Compound; Symmetry; Case; Functional; Remark; Result
hexagonal TiVInC; P63mc; -; N12; -; density of states within about 0.2 eV of the Fermi energy 0.625 states/eV per atom
tetragonal PtPd8; I4/mmm; (001) facet, 7.8 Å film; r2SCAN; -; density of states within about 0.2 eV of the Fermi energy 1.898 states/eV per atom
Ti2NbAl9; Immm; (001) surface, 17.2 Å film; r2SCAN+rVV10+SOC; -; density of states within about 0.2 eV of the Fermi energy 0.446 states/eV per atom
ordered Mn2Ga0.5Al0.5; -; (100) surface slab, about 8 Å thick ({110} on the underlying tetragonal axes); r2SCAN; -; "density of states within about 0.2 eV of the Fermi energy 0.867 states/eV per atom; electron spin polarization in an energy window around E_F -16.07 %; maximum local spin moment 2.993 μ_B"
rhombohedral ordered BaPd3Ga0.5Al0.5; R-3; -; r2SCAN; -; density of states within about 0.2 eV of the Fermi energy 0.239 states/eV per atom
tetragonal Ti2PdSi2; P4/mbm; (100) facet, 9.3 Å film; optB88-vdW; -; density of states within about 0.2 eV of the Fermi energy 0.877 states/eV per atom
NbPt4Pd2; -; (110) surface slab, about 11 Å thick (on the ordered crystal's own axes), with Ni for the outermost Pd; LDA; -; density of states within about 0.2 eV of the Fermi energy 0.866 states/eV per atom
orthorhombic Ni3Cu2Al5; Cmmm; (100) facet, 8.1 Å film; SG4; -; density of states within about 0.2 eV of the Fermi energy 0.477 states/eV per atom
monoclinic La2Rh2Zn; C2/c; (001) facet, 11.5 Å film; r2SCAN; -; density of states within about 0.2 eV of the Fermi energy 0.596 states/eV per atom
orthorhombic TiCoGeSi; Pmn21; (100) facet, 5.7 Å film; r2SCAN; -; density of states within about 0.2 eV of the Fermi energy 0.692 states/eV per atom
monoclinic IrSnTe4; C2/m; (010) facet, 6.1 Å film; PBEsol; -; density of states within about 0.2 eV of the Fermi energy 0.535 states/eV per atom
orthorhombic Nb3CN2; Immm; -; PBEsol; -; density of states within about 0.2 eV of the Fermi energy 0.423 states/eV per atom
tetragonal Ta5Mn4Rh; P4/mmm; (101) facet, 11.8 Å film; vdW-DF-cx; -; "density of states within about 0.2 eV of the Fermi energy 0.713 states/eV per atom; electron spin polarization in an energy window around E_F -9.76 %; maximum local spin moment 3.818 μ_B"
MgAu7Al2; I4/mmm; (110) surface, 8.5 Å film; PBEsol; -; density of states within about 0.2 eV of the Fermi energy 0.294 states/eV per atom
tetragonal Mg2LaPd2; I4/mmm; (100) facet, 10.3 Å film; HSE06; doubtful; density of states within about 0.2 eV of the Fermi energy 0.394 states/eV per atom
NbNi2; I4/mmm; (001) surface, 7.8 Å film; PBEsol; -; density of states within about 0.2 eV of the Fermi energy 1.022 states/eV per atom